First-principles data

| crystal | symmetry | case | functional | result |
|---|---|---|---|---|
| tetragonal Ga₄GeSb₂Se | I4̄2m, tetragonal | - | r2SCAN+rVV10 | ΔHf -0.2 eV/atom |
| monoclinic Nd₂CoGe₂ | C2/m, monoclinic | - | r2SCAN | ΔHf -0.7 eV/atom |
| tetragonal Nb₄CN₂ | I4/mmm, tetragonal | spin-orbit: if heavy | isotropic Eliashberg theory in r2SCAN | superconducting critical temperature Tc from the isotropic Eliashberg equations 11.5 K |
| Mg3Ni4O8 | R-3m | temperature: 300 | Boltzmann equation in r2SCAN+U | average frequency-normalised phonon broadening at 300 K at the r2SCAN+U level 1.1 %; off-diagonal share of the phonon thermal conductivity at 300 K in an r2SCAN+U BTE calculation 3.28 % |
| tetragonal InGaTe₅ | I4̄, tetragonal | (110) slab | r2SCAN | surface energy 0.2 J/m^2 |
| GaAlSb2 | R3m | - | HSE06+D3 | calculated smallest valence-to-conduction band separation at the same k-point 1.21 eV; calculated density 5.07 g/cm^3; energy relative to competing phases 4 meV/atom |
| Al2SiSe | I-42d | - | DD-r2SCANH with spin-orbit coupling | DD-r2SCANH minimum direct gap minus fundamental gap 0.16 eV |
| rhombohedral SrSnN₂ | R3̄m, rhombohedral | - | r2SCAN+rVV10 | calculated density 6.78 g/cm^3; E_coh 4.24 eV/atom |
| MgCdS2 | P3m1 | - | r2SCAN+rVV10 | net magnetization 0.0 μB per atom |
| tetragonal Mg₂InH | P4/nmm, tetragonal | - | r2SCAN | calculated bandgap energy 0.0 eV |
| orthorhombic ScSbS₃ | Pnma, orthorhombic | - | r2SCAN+D4 | compression modulus 37 GPa |
| rhombohedral Sc₂Mg₁₂N₃ | R3̄m, rhombohedral | - | PBEsol | calculated density 2.24 g/cm^3; energy relative to competing phases 25 meV/atom; Fermi-level density of states 0.28 per eV per atom |
| orthorhombic Ta₃W₂B | Cmcm, orthorhombic | - | r2SCAN | compression modulus 266 GPa |
| tetragonal LaYB₄C₄ | P4/mbm, tetragonal | - | r2SCAN, from the optical spectrum | intraband plasma energy ħω_p 4.32 eV |
| rhombohedral ScSnS₃ | R3̄, rhombohedral | - | r2SCAN+rVV10 | hole effective mass in the heaviest direction 2.01 m_e; energy separation between the highest and second-highest valence bands at the VBM k-point 1.16 eV; minimum VB1–VB2 splitting over states near the VBM 0.75 eV; splitting between the spin-up and spin-down valence band maxima 0.00 eV |
| Ti3AlO | Cmcm | - | r2SCAN | rigidity modulus 88 GPa; Young's modulus 223 GPa |
| Ta3N2 | R-3c | - | r2SCAN | net magnetization 0.0 μB per atom |
| monoclinic Sr₂Pb | C2/m, monoclinic | - | HSE06 | calculated bandgap energy 0.0 eV |
| HfBeC | P63/mmc | - | r2SCAN | V/N 10 Å^3/atom |
| rhombohedral Ba₆HgMn₄O₁₅ | R32, rhombohedral | - | r2SCAN+U | net magnetization 0.0 μB per atom |
| rhombohedral BaThP₂ | R3̄m, rhombohedral | temperature: 600, bands: hse06, carriers: electrons, doping: 19 | AMSET without the carriers' screening of phonons (r2SCAN's bands fitted to HSE06's, with spin-orbit coupling) | n-type carrier mobility at 600 K computed with AMSET 44 cm²/Vs; second-best-axis μn at 600 K computed with AMSET 44 cm²/Vs; POP share of the total electron scattering rate at 600 K (pure crystal) 97 %; electron POP scattering rate at 600 K (undoped crystal) 129.6 per ps; AMSET carrier mobility at an n-type doping level of 10¹⁹ cm⁻³ and T = 600 K 41 cm²/Vs; electron conductivity σn at 600 K (10¹⁹ electrons/cm³, AMSET) 66 S/cm |
| LiAlSiTe4 | P222 | temperature: 300 | Boltzmann equation in PET-MAD, on a structure that the potential relaxed and DFT didn't | relative coherence contribution to the lattice thermal conductivity at 300 K (BTE, machine-learned potential) 1.00 %; relative weight of the four-phonon channel in the scattering of phonons that carry heat, from MLIP-based Boltzmann transport at 300 K 8.0 %; phonon MFP at 50% of cumulative κL at 300 K from the Boltzmann transport equation with an MLIP 39.6 nm; aa component of the lattice thermal conductivity tensor at 300 K (phonon Boltzmann equation, ML interatomic potential) 8.35 W/m-K; b-axis lattice thermal conductivity at 300 K (machine-learned interatomic potential, phonon BTE) 7.88 W/m-K; c-axis lattice thermal conductivity at 300 K from the Boltzmann transport equation with a machine-learned potential 1.52 W/m-K |
| Hg3ZnS4 | Pmn21 | - | r2SCAN+rVV10 | lattice contribution to the thermal conductivity at 300 K, maximized over direction (Boltzmann equation, r2SCAN functional) 0.57 W/m-K |
| WOI4 | I4/m | - | r2SCAN | net magnetization 0.0 μB per atom |
| tetragonal GeTe₂ | I4₁/acd, tetragonal | - | r2SCAN | ΔHf 0.0 eV/atom |
| monoclinic Ag₂CdSnO₄ | C2/m, monoclinic | - | r2SCAN | calculated density 7.08 g/cm^3; energy relative to competing phases -6 meV/atom; E_coh 3.77 eV/atom |
| trigonal ZnGa₄Se₅ | P3m1, trigonal | - | r2SCAN with independent particles and HSE06's gap | difference in optical absorption threshold between polarizations 0.95 eV; ion-clamped dielectric constant within the independent-particle approximation (IPA) 7.95; photovoltaic efficiency limit for an absorber thickness of 500 nm 26.3 %; abs. coeff. (589 nm) 2.56 per μm |
| orthorhombic YReCo | Imma, orthorhombic | - | a learned potential, Reuss's bound at 300 K, on a structure that the potential relaxed and DFT didn't | KR (300 K, MLIP) 140.2 GPa |
| Sc3Os3Ge2B | P-62m | - | r2SCAN | compression modulus 187 GPa |
| rhombohedral CaSnO₃ | R3̄, rhombohedral | (0001) slab | r2SCAN | surface energy 0.9 J/m^2 |
| tetragonal TlCuO | I4̄m2, tetragonal | temperature: 300, bands: hse06, carriers: holes, doping: 19 | perturbation theory (r2SCAN+U) | ion-clamped dielectric constant passed to AMSET 7.4 |
| monoclinic W₃Mo₃S₂₀ | Pm, monoclinic | - | vdW-DF-cx | calculated smallest valence-to-conduction band separation at the same k-point 1.00 eV |